With LAK, we obtain for TaWMo2C4 (Pmm2) a near-Fermi-level density of states (DOS, window half-width ≈ 0.2 eV) of 0.372 states/eV per atom. With DD-r2SCANH, we obtain for γ-GeSi2N4 (at a pressure of 7.5 GPa) a computed band gap E_g of 5.42 eV. Calculations on HfTi2Hg3 (P4/mmm) with r2SCAN (remark: without LO-TO splitting) yield a highest Γ-point phonon frequency of 196 cm⁻¹. Calculations on Zn4SSeTe2 (P-42m) with GW (G0W0@HSE06) yield a computed band gap E_g of 2.27 eV. Calculations on Na2MgHfTe4 (P2/m) with r2SCAN yield a D_calc of 5.451 g/cc, an average nearest-neighbor distance ⟨d_NN⟩ of 2.985 Å, an a-axis length of 7.370 Å, a unit-cell edge length b of 4.215 Å, a cell parameter along the c axis of 7.831 Å and an interaxial angle β in the conventional cell of 108.1 °. With HSE06, we obtain for AgInSn (Ima2) a computed band gap E_g of 0.00 eV. Calculations on gamma-CsPbI3 (Pnma) (-0.5% biaxial strain in the (001) plane) with r2SCAN yield a softest optical mode frequency at q = 0 (negative if unstable) of 16.72 cm⁻¹. Calculations on Mg6HgO7 (R-3m) with TASK yield an average electron effective mass of 1.03 m_0. With PET-OMat-S+D3(BJ) (machine-learned potential), we obtain for CuGaSeTe (I212121) a softest optical mode frequency at q = 0 (negative if unstable) of 47.00 cm⁻¹. With r2SCAN+rVV10, we obtain for potassium hexafluorotantalate (KTaF6) (R-3) a mean atomic volume of 23.1 Å^3/atom. Calculations on ZrNi2P2 (I4/mmm) (-1% (100) biaxial strain) with PBEsol+DMFT yield a maximum dynamically screened moment of a d shell in the paramagnetic state of 0.000 Bohr magnetons, a max. d-shell μ_inst of 0.950 Bohr magnetons and a QP mass enhancement of 1.071. Calculations on Pd4Ga (Cmmm) with r2SCAN+rVV10 yield a formation energy per atom of -0.32 eV atom⁻¹.